Simulation summary

Within RPBE, a (1 1 6) slab of Ga6ZnCu2Ti3 (I4/mmm, #139) is found to have a RPBE adsorption energy of H of -0.26 eV.
The (001) surface of Ti3WSi4As4 (P4mm) (slab: large) was studied in RPBE, where its RPBE adsorption energy of H equals -0.19 eV, its OH adsorption energy (RPBE) equals 0.25 eV and its ΔE(*H) − ΔE(*OH) (GGA-RPBE) equals -0.44 eV.